First-principles data

Formula & Space group & System & Method & Remark & Result \\
\hline
AlSb & F-43m & recoiling Al atom, bonded to 4 Sb, 144-atom cell at 0 K, kicked along [1 1 0.17], 28° from pointing at a bonded neighbour, on a line that passes 0.5 Å from the Al atom 4.3 Å ahead, one trajectory after a recoil of 15.7 eV & r2SCAN molecular dynamics & - & displacement of the primary knock-on atom from its lattice site at 3.19 fs 0.34 angstrom; displacement of the primary knock-on atom from its lattice site at 5.37 fs 0.56 angstrom; displacement of the primary knock-on atom from its lattice site at 7.65 fs 0.78 angstrom; displacement of the primary knock-on atom from its lattice site at 11.5 fs 1.11 angstrom; displacement of the primary knock-on atom from its lattice site at 16.16 fs 1.40 angstrom; displacement of the primary knock-on atom from its lattice site at 24.92 fs 1.88 angstrom \\
GaSb & No. 216 & PKA on the Ga sublattice, PKA coordinated by 4 Sb, 144-atom supercell, 0 K, recoil direction [-1 -0.72 0.65], 11° from the direction to a bonded neighbor, impact parameter 0.5 Å with the Sb atom 2.6 Å ahead, single trajectory, PKA energy 15.7 eV & r2SCAN molecular dynamics & the pseudopotentials are a few % off in the closest collision & displacement of the primary knock-on atom from its lattice site at 57.52 fs 1.11 angstrom; displacement of the primary knock-on atom from its lattice site at 88.48 fs 0.96 angstrom; displacement of the primary knock-on atom from its lattice site at 134.47 fs 0.90 angstrom; displacement of the primary knock-on atom from its lattice site at 194.47 fs 1.49 angstrom; displacement of the primary knock-on atom from its lattice site at 292.17 fs 3.10 angstrom; displacement of the primary knock-on atom from its lattice site at 435.47 fs 3.43 angstrom \\
GaN & No. 186 & PKA on the N sublattice, one trajectory in a 192-atom wurtzite supercell at 0 K, primary knock-on atom bound to 4 Ga and given 74 eV of kinetic energy, impulse approx. 3° from [0001̄] and 3° from aiming at a bonded neighbour, launch line offset 0.1 Å from the Ga atom 1.9 Å ahead & r2SCAN molecular dynamics & the pseudopotentials are a few % off in the closest collision & displacement of the primary knock-on atom from its lattice site at 293.17 fs 5.47 angstrom; displacement of the primary knock-on atom from its lattice site at 437.86 fs 5.94 angstrom; displacement of the primary knock-on atom from its lattice site at 657.65 fs 5.80 angstrom \\
ordered In₀.₅Ga₀.₅As & - & PKA on the Ga sublattice, CuAu-ordered zinc blende, PKA bonded to 4 As, 144-atom supercell, 0 K, recoil along [-0.41 -1 -0.02], 41° from the nearest bond direction, impact parameter 1.3 Å to the As atom 4.7 Å ahead, single trajectory at E_PKA = 24.8 eV & r2SCAN molecular dynamics & - & displacement of the primary knock-on atom from its lattice site at 5.39 fs 0.44 angstrom; displacement of the primary knock-on atom from its lattice site at 8.17 fs 0.67 angstrom; displacement of the primary knock-on atom from its lattice site at 12.49 fs 1.00 angstrom; displacement of the primary knock-on atom from its lattice site at 17.05 fs 1.34 angstrom; displacement of the primary knock-on atom from its lattice site at 26.63 fs 1.99 angstrom; displacement of the primary knock-on atom from its lattice site at 38.17 fs 2.76 angstrom \\